Computed values

Li₃Nd₂B₃O₉ in P2₁/c was studied in DFT (r2SCAN), where its 5d-projected electron count per Nd site in the occupied bands equals 1.1, its centroid of the occupied Nd 5d PDOS (E_VBM = 0) equals -3.01 eV, its 2p-projected electron count per B site in the occupied bands equals 1.0, its centroid of the occupied B 2p PDOS (E_VBM = 0) equals -4.30 eV, its 2p-projected electron count per O site in the occupied bands equals 5.0 and its centroid of the occupied O 2p PDOS (E_VBM = 0) equals -2.53 eV.
Within DFT (r2SCAN), AlZr₂Hf in P4/mmm is found to have an avg. Bader vol. (Hf) of 21.1 Å^3, an avg. Bader vol. (Zr) of 19.1 Å^3 and an avg. Bader vol. (Al) of 23.4 Å^3.
VCrO₃ in P1 was studied in hybrid DFT (HSE06), where its calculated direct band gap equals 2.58 eV.
Within DFT (r2SCAN), IrRuFeTi in F4̄3m is found to have a 3d-projected electron count per Ti site in the occupied bands of 2.8, a band center ε_3d − E_F of occupied Ti states of -2.89 eV, a 3d-projected electron count per Fe site in the occupied bands of 6.4, a band center ε_3d − E_F of occupied Fe states of -4.10 eV, a 4d-projected electron count per Ru site in the occupied bands of 7.5 and a band center ε_4d − E_F of occupied Ru states of -2.76 eV.
Within DFT (r2SCAN), Heusler AlTaRu₂ is found to have an interband absorption onset energy of 0.51 eV, a solar absorptance of an opaque sample of 49 %, a T_vis of a 10 nm film of 17 % and a ⟨ε_2^inter⟩ (800–2500 nm) of 8.8.
Within DFT (r2SCAN), ordered Ta₁.₅Nb₁.₅Pd in C2/m is found to have a spectral width of the indefinite-permittivity range of 0.00 eV and a ⟨ε_2^inter⟩ (800–2500 nm) of 55.
CoTaGe in F4̄3m was studied in r²SCAN shifted to the HSE06 gap, where its direct contribution to the absorption coefficient at 589 nm equals 0.00 per μm and its photovoltaic efficiency limit of a 0.5 μm film from direct optical transitions equals 12.0 %.
Within DFT (r2SCAN), Pd₂Ni₃Fe₂ in C2/m is found to have a 3d-projected electron count per Fe site in the occupied bands of 6.5, a band center ε_3d − E_F of occupied Fe states of -3.46 eV, a 3d-projected electron count per Ni site in the occupied bands of 8.8, a band center ε_3d − E_F of occupied Ni states of -2.08 eV, a 4d-projected electron count per Pd site in the occupied bands of 9.3 and a band center ε_4d − E_F of occupied Pd states of -3.75 eV.
Within DFT (r2SCAN), Y₅Ge₆ in Cmmm is found to have a volume of 22.3 Å³/atom.
The 121Sb Mössbauer parameters of AgNi₃Sb₈ in R3̄ was studied in DFT (r2SCAN), where its site-averaged isomer shift δ_IS (rel. to InSb) equals -1.30 mm/s.
Al₃YLa₂ in Cmmm was studied in DFT (r2SCAN), where its 5d-projected electron count per La site in the occupied bands equals 2.4, its band center ε_5d − E_F of occupied La states equals -1.97 eV, its 4f-projected electron count per La site in the occupied bands equals 0.2, its band center ε_4f − E_F of occupied La states equals -1.08 eV, its 4d-projected electron count per Y site in the occupied bands equals 2.1 and its band center ε_4d − E_F of occupied Y states equals -2.02 eV.
Within DFT (r2SCAN), BiPd₄Sr₂Sb₃ in P4̄m2 is found to have a (ρλ)_max (worst transport axis) of 43.9 ×10⁻¹⁶ Ω m².
NiTaS₃ in P2₁/m was studied in r²SCAN+rVV10, where its nearest-neighbour Ni–S distance equals 2.17 Å and its nearest-neighbour Ta–S distance equals 2.33 Å.
Within DFT (r2SCAN), PbBa₂F₈ in Cm is found to have a r2SCAN gap without SOC of 3.05 eV.
Within r²SCAN+rVV10, GaLaTe₂ in P2₁/m is found to have a Pugh ratio (K/G) of 1.54, a compressional wave velocity of 3.80 km/s, a transverse speed of sound of 2.24 km/s, an average speed of sound of 2.48 km/s, a T_D of 240 K and a minimal lattice thermal conductivity (k_min) of 0.48 W m-1 K-1.
ordered Mg₃In₀.₇₅Al₀.₂₅ in P4/mmm was studied in DFT (r2SCAN), where its intensity reflection coefficient at 450 nm equals 84 %, its intensity reflection coefficient at 550 nm equals 81 %, its intensity reflection coefficient at 633 nm equals 83 % and its intensity reflection coefficient at 650 nm equals 84 %.
In₆Au₂Pt in Immm was studied in DFT (r2SCAN), where its spectral width of the indefinite-permittivity range equals 0.00 eV and its ⟨ε_2^inter⟩ (800–2500 nm) equals 23.
RhNi₃Ti₃ in P6₃/m was studied in DFT (r2SCAN), where its CIELAB lightness equals 80, its CIE a* equals -1, its yellowness (b*) equals -1 and its CIELAB chroma C* equals 2.
Within DFT (r2SCAN), AcBaF₅ in C2/c is found to have an avg. Bader vol. (Ba) of 24.2 Å^3, an avg. Bader vol. (Ac) of 20.6 Å^3 and an avg. Bader vol. (F) of 15.4 Å^3.
Fe₂BP₃O₁₂ in P6₃/m was studied in r²SCAN+U, where its principal component of the electric field gradient at the phosphorus site equals 3.74 ×10²¹ V/m² and its (V_xx − V_yy)/V_zz at the P site equals 0.18.
UBi₃K₃Se₈ in R3̄m was studied in r²SCAN+rVV10, where its formation energy relative to the convex hull equals 5 meV atom⁻¹, its atomization energy per atom equals 3.58 eV atom⁻¹, its ρ_calc equals 5.63 g/cm3 and its energy of formation including the spin-orbit interaction equals -0.978 eV atom⁻¹.
AlGa₂Cu₆ in C2/m was studied in DFT (r2SCAN), where its unscreened Drude plasma energy equals 7.70 eV, its minimum principal-axis bare plasma energy ħω_p,min equals 7.46 eV, its lowest bulk plasmon energy equals 15.41 eV, its plasmonic quality factor −ε_1/ε_2 at 633 nm equals 0.79, its solar absorptance of an opaque sample equals 25 % and its T_vis of a 10 nm film equals 26 %.
Within DFT (r2SCAN), Zn₂Pd₃Ca in P6/mmm is found to have an absolute value of the nuclear quadrupole coupling constant of palladium of 179 MHz, a highest NQR transition frequency for Pd of 52.3 MHz, a principal component of the electric field gradient at the zinc site of -7.18 ×10²¹ V/m², a (V_xx − V_yy)/V_zz at the Zn site of 0.00, an absolute value of the nuclear quadrupole coupling constant of zinc of 21.2 MHz and a highest NQR transition frequency for Zn of 6.35 MHz.
In₄Mg₂ScSr in R3̄m was studied in DFT (r2SCAN), where its average Sr Bader charge equals 1.38 e, its average Sc Bader charge equals 1.36 e, its average Mg Bader charge equals 1.44 e and its average In Bader charge equals -1.41 e.
Within r²SCAN shifted to the HSE06 gap, LuAsP₄ in P2₁/m is found to have a refractive index n (λ → ∞) of 3.48, a high-frequency relative permittivity of 12.1, an index of refraction at 589 nm of 4.02, a double refraction at long wavelengths of 0.195, an optical anisotropy Δn (589 nm) of 0.605 and a direct absorption edge (α = 1 μm⁻¹) of 1.21 eV.
UK₂Cl₄F₂ in P1̄ was studied in r²SCAN+U, where its magnitude of the U spin magnetic moment with spin-orbit coupling equals 1.50 Bohr magnetons and its net spin moment μ_S from a spin-orbit calculation equals 1.90 μB per formula unit.
Bi3InSe6 in R3m was studied in r²SCAN+rVV10, where its elastic tensor component C11 equals 75.9 GPa, its elastic tensor component C12 equals 38.0 GPa, its elastic tensor component C13 equals 19.1 GPa, its elastic tensor component C33 equals 36.1 GPa, its elastic tensor component C44 equals 12.6 GPa and its elastic tensor component C14 equals 1.2 GPa.
Within r²SCAN+rVV10, UH₈C₁₄O₆ in C2/m is found to have a principal component of the electric field gradient at the uranium site of 103 ×10²¹ V/m² and a (V_xx − V_yy)/V_zz at the U site of 0.25.
GaAuSi in C2/m was studied in DFT (r2SCAN), where its principal component of the electric field gradient at the gallium site equals -7.21 ×10²¹ V/m², its (V_xx − V_yy)/V_zz at the Ga site equals 0.35, its absolute value of the nuclear quadrupole coupling constant of gallium equals 29.8 MHz, its highest NQR transition frequency for Ga equals 15.2 MHz, its principal component of the electric field gradient at the silicon site equals -2.79 ×10²¹ V/m² and its (V_xx − V_yy)/V_zz at the Si site equals 0.52.
Ba₆As₃O₂ in I4/mmm was studied in r²SCAN+rVV10, where its K_0 equals 41 GPa.
Within DFT (r2SCAN), Sc6AuZn5 in Cmmm is found to have an ε_2^inter(3 eV) of 11 and an ε_2^inter(5 eV) of 7.0.
PuCa₂O₄ in Pbam was studied in DFT (r2SCAN), where its E_f equals -3.34 eV atom⁻¹.